Formula & Functional & Remark & Result \\
\hline
isolated Ti adatom at a close-packed step edge of Ta(110) & transition-state theory on r²SCAN+rVV10 with PBEsol's prefactor & this method missed its lab check on barriers; functionals disagree on its spin; the slab's magnetism may be an artefact & terrace diffusion hop rate per path at 25 °C 2.6e+09 s⁻¹; terrace diffusion hop rate per path at 100 °C 1e+10 s⁻¹; terrace diffusion hop rate per path at 250 °C 4.8e+10 s⁻¹; terrace diffusion hop rate per path at 400 °C 1.1e+11 s⁻¹ \\
one Ag adatom at the A step of Zr(0001), the step with a square microfacet & transition-state theory on r²SCAN+rVV10 with PBEsol's prefactor & this method missed its lab check on barriers; the slab's magnetism may be an artefact; only a scale, as the barrier is under 3 kT & terrace diffusion hop rate per path at 100 °C 1.1e+11 s⁻¹; terrace diffusion hop rate per path at 250 °C 2.2e+11 s⁻¹; terrace diffusion hop rate per path at 400 °C 3.3e+11 s⁻¹ \\
a single Zr adatom at a close-packed step of Ir(100) & transition-state theory on r²SCAN+rVV10 & this method missed its lab check on barriers & terrace diffusion hop rate per path at 25 °C 2.2e-05 s⁻¹; terrace diffusion hop rate per path at 100 °C 0.058 s⁻¹; terrace diffusion hop rate per path at 250 °C 470 s⁻¹; terrace diffusion hop rate per path at 400 °C 70000 s⁻¹ \\